Computed values

r²SCAN predicts that Co7Ir3 (space group Amm2, orthorhombic) has a shear modulus G of 111 GPa and a tensile modulus of 284 GPa.
r2SCAN+rVV10 predicts that chalcopyrite BeSiP2 has a shear modulus G of 76 GPa and a tensile modulus of 183 GPa.
r²SCAN gives YAuBi (space group F-43m, cubic) a shear modulus G of 4 GPa and a tensile modulus of 13 GPa.
r²SCAN gives Li2PbSiO4 (space group I-42m) a shear modulus G of 22 GPa and a tensile modulus of 60 GPa.